Calculated properties

r²SCAN+rVV10 run on adsorbed HfCl4 on amorphous SiO2 at an OH coverage of 4.1 groups per nm², intact molecule, surface coverage 0.69 nm^-2 (remark: distant slab atoms move, so it may depend on the cell's size; one small patch, and a learned potential made the glass; the surface is metastable, as it has a lower form) finished: min. d(Hf–O), adsorbate Hf to surface O = 2.32 angstrom, shortest H···Cl hydrogen-bond distance (surface O-H donor) = 2.35 angstrom, maximum change in Hf–Cl bond length upon adsorption = 0.139 angstrom
LAK on r²SCAN geometries run on low-density a-InGaZnO4 (ρ = 5.24 g/cm³), O atom (bonded to 2 Ga and 1 Zn; 3.65 Å from the defect) at interstitial H (charge -1; as a hydroxyl; nearest metals Ga at 2.4 Å, Zn at 2.5 Å, Ga at 2.6 Å, Zn at 2.6 Å and Zn at 3.0 Å) (remark: such values missed their lab check; a learned potential made the glass; metals trap two of the electrons, and in HSE06 such forms are almost never as stable as charge +1; includes a lasting rearrangement of the glass) finished: ¹⁷O C_Q = 5.28 MHz